First-principles data

| formula | system | theory | remark | harmonic free energy of adsorption at 10 Pa and 200 °C [eV] | harmonic free energy of adsorption at 10 Pa and 300 °C [eV] | harmonic free energy of adsorption at 10 Pa and 400 °C [eV] |
|---|---|---|---|---|---|---|
| CH$_3$CH$_2$CH$_3$ on the Sc/Si-terminated ScSi(010) surface (c < a < b setting) | - | rev-vdW-DF2 | this method missed its lab check on binding energies; the program warned about an electronic state | 0.68 | 0.91 | 1.15 |
| CH$_3$CHCH$_2$* on Mo(321) | - | rev-vdW-DF2 | this method missed its lab check on binding energies | -0.52 | -0.25 | 0.02 |
| CH$_2$CO* on Ru(10-11) | - | RPBE//rev-vdW-DF2 | the same calculation in rev-vdW-DF2 missed its lab check on binding energies | -0.10 | 0.18 | 0.46 |
| SiH$_3$Cl* on Si-terminated TiSi(210) (cell axes b < c < a) | - | RPBE//rev-vdW-DF2 | the same calculation in rev-vdW-DF2 missed its lab check on binding energies | 0.74 | 1.00 | 1.26 |
| H$_2$O* on Si-terminated HfSi(210) (cell axes b < c < a) | - | optB88-vdW//rev-vdW-DF2 | the same calculation in rev-vdW-DF2 missed its lab check on binding energies | 0.12 | 0.33 | 0.55 |
| MoOCl$_3$* on the Si-terminated hexagonal MoSi$_2$(10-11) surface | - | optB88-vdW//rev-vdW-DF2 | the same calculation in rev-vdW-DF2 missed its lab check on binding energies; some starts fell apart, so it may be short-lived | -1.62 | -1.31 | -1.00 |
| H2 adsorbed on Rh(211) | - | RPBE//rev-vdW-DF2 | the same calculation in rev-vdW-DF2 missed its lab check on binding energies | 0.54 | 0.72 | 0.91 |
| CH$_3$ on Al-terminated Al$_3$Ta(110) | - | r2SCAN+rVV10//rev-vdW-DF2 | the same calculation in rev-vdW-DF2 missed its lab check on binding energies | -0.79 | -0.58 | -0.36 |
| SiO adsorbed at the (011) face of IrSi with Si termination (axis convention b < a < c) | - | optB88-vdW//rev-vdW-DF2 | the same calculation in rev-vdW-DF2 missed its lab check on binding energies | -1.89 | -1.63 | -1.38 |
| Ir(Me-amd)(CO)2 adsorbed on Ir(111) | Me-amd: N,N'-dimethylacetamidinate | r2SCAN+rVV10//rev-vdW-DF2 | the same calculation in rev-vdW-DF2 missed its lab check on binding energies | -2.47 | -2.17 | -1.87 |
| CH$_4$ adsorbed on the Al/Rh termination of RhAl(110) | - | optB88-vdW//rev-vdW-DF2 | the same calculation in rev-vdW-DF2 missed its lab check on binding energies | 0.63 | 0.78 | 0.92 |
| CH$_3$CH(CH$_3$)OH adsorbate on the silicon-terminated (111) face of TiSi$_2$ in the C54 structure | - | r2SCAN+rVV10//rev-vdW-DF2 | the same calculation in rev-vdW-DF2 missed its lab check on binding energies | 0.64 | 0.88 | 1.11 |
| Al(acac)(CH$_3$)$_2$ on the Ni(111) surface | acac: acetylacetonate | optB88-vdW//rev-vdW-DF2 | the same calculation in rev-vdW-DF2 missed its lab check on binding energies; some starts fell apart, so it may be short-lived | 0.17 | 0.50 | 0.82 |
| SiHI$_3$/RuSi(110) (CsCl-type, Ru/Si-terminated) | - | r2SCAN+rVV10//rev-vdW-DF2 | the same calculation in rev-vdW-DF2 missed its lab check on binding energies | 0.11 | 0.39 | 0.65 |
| SiBrCl3 adsorbed on Si-terminated Mo3Si(110) | - | rev-vdW-DF2 | this method missed its lab check on binding energies; an adsorbed state has a lower form, perhaps behind a barrier | 0.74 | 0.99 | 1.24 |
| cyclo[CH2CH2CH2CHCH] adsorbed on Al-terminated γ-TiAl(110) | - | rev-vdW-DF2 | this method missed its lab check on binding energies | 0.65 | 0.89 | 1.13 |
| WF$_3$* on W(110) | - | RPBE//rev-vdW-DF2 | the same calculation in rev-vdW-DF2 missed its lab check on binding energies | -2.78 | -2.49 | -2.21 |
| atomic Br adsorbed on Al/Sc-terminated Al3Sc(111) | - | rev-vdW-DF2 | this method missed its lab check on binding energies | -2.58 | -2.38 | -2.18 |
| CH3NHCCH adsorbed on Al/Co-terminated CoAl(110) | - | r2SCAN+rVV10//rev-vdW-DF2 | the same calculation in rev-vdW-DF2 missed its lab check on binding energies; the slab's lower magnetic state isn't used | -2.33 | -2.04 | -1.77 |